DyCu4In (space group F-43m)
functional: r²SCAN
daylight transmittance at a film thickness of 10 nm: 14 %
plasmonic quality factor −ε_1/ε_2 at 800 nm: 0.072
reflectance R at λ = 800 nm: 74 %
difference in %R between polarizations (λ = 800 nm): 0 points

PbSi3 (space group #115)
functional: r²SCAN+rVV10
daylight transmittance at a film thickness of 10 nm: 23 %
plasmonic quality factor −ε_1/ε_2 at 1550 nm: 0.00
reflectance R at λ = 1550 nm: 38 %
difference in %R between polarizations (λ = 1550 nm): 1 points

BaRh2Ga2 (space group Fddd)
functional: r²SCAN
daylight transmittance at a film thickness of 10 nm: 29 %
plasmonic quality factor −ε_1/ε_2 at 633 nm: 0.02
reflectance R at λ = 633 nm: 54 %
difference in %R between polarizations (λ = 633 nm): 11 points
a* minus b* in the CIE L*a*b* colour space: -8.4

zinc blende Sn0.5Ge0.5
functional: r²SCAN+rVV10
daylight transmittance at a film thickness of 10 nm: 29 %
plasmonic quality factor −ε_1/ε_2 at 633 nm: 0.00
reflectance R at λ = 633 nm: 46 %
difference in %R between polarizations (λ = 633 nm): 0 points
a* minus b* in the CIE L*a*b* colour space: 5.8

Na2ZnGe (space group #63)
functional: r²SCAN
daylight transmittance at a film thickness of 10 nm: 17 %
plasmonic quality factor −ε_1/ε_2 at 633 nm: 0.00
reflectance R at λ = 633 nm: 47 %
difference in %R between polarizations (λ = 633 nm): 12 points

Ho4C2As (space group #63)
functional: r²SCAN
daylight transmittance at a film thickness of 10 nm: 40 %
plasmonic quality factor −ε_1/ε_2 at 633 nm: 0.00
reflectance R at λ = 633 nm: 36 %
difference in %R between polarizations (λ = 633 nm): 5 points
average interband ε_2 from 800 to 2500 nm: 9.2
mean absorption cross section per unit volume of a small sphere in water at wavelengths from 700 to 1350 nm: 4.5 μm² per μm³

Sr5Sn3 (space group #140)
functional: r²SCAN
daylight transmittance at a film thickness of 10 nm: 21 %
plasmonic quality factor −ε_1/ε_2 at 633 nm: 0.00
reflectance R at λ = 633 nm: 50 %
difference in %R between polarizations (λ = 633 nm): 1 points
average interband ε_2 from 800 to 2500 nm: 7.9
mean absorption cross section per unit volume of a small sphere in water at wavelengths from 700 to 1350 nm: 3.24 μm² per μm³

SrZnSn (space group #194)
functional: r²SCAN
daylight transmittance at a film thickness of 10 nm: 24 %
plasmonic quality factor −ε_1/ε_2 at 800 nm: 0.00
reflectance R at λ = 800 nm: 52 %
difference in %R between polarizations (λ = 800 nm): 5 points

ZnNi2O3(O2) (space group #12)
functional: r²SCAN
daylight transmittance at a film thickness of 10 nm: 64 %
plasmonic quality factor −ε_1/ε_2 at 633 nm: 0.00
reflectance R at λ = 633 nm: 25 %
difference in %R between polarizations (λ = 633 nm): 22 points
average interband ε_2 from 800 to 2500 nm: 9.8
mean absorption cross section per unit volume of a small sphere in water at wavelengths from 700 to 1350 nm: 8.8 μm² per μm³

Sr2CuMnO3S (space group P4/nmm)
functional: r²SCAN
daylight transmittance at a film thickness of 10 nm: 84 %
plasmonic quality factor −ε_1/ε_2 at 633 nm: 0.00
reflectance R at λ = 633 nm: 16 %
difference in %R between polarizations (λ = 633 nm): 0 points
average interband ε_2 from 800 to 2500 nm: 2.5
mean absorption cross section per unit volume of a small sphere in water at wavelengths from 700 to 1350 nm: 4.3 μm² per μm³

VNiSi (space group #62)
functional: r²SCAN
daylight transmittance at a film thickness of 10 nm: 21.8 %
plasmonic quality factor −ε_1/ε_2 at 555 nm: 0.00
reflectance R at λ = 555 nm: 51 %
difference in %R between polarizations (λ = 555 nm): 15 points

VTe5 (space group #63)
functional: r²SCAN+rVV10
daylight transmittance at a film thickness of 10 nm: 36 %
plasmonic quality factor −ε_1/ε_2 at 633 nm: 0.00
reflectance R at λ = 633 nm: 45 %
difference in %R between polarizations (λ = 633 nm): 26 points
average interband ε_2 from 800 to 2500 nm: 36.5
mean absorption cross section per unit volume of a small sphere in water at wavelengths from 700 to 1350 nm: 4.1 μm² per μm³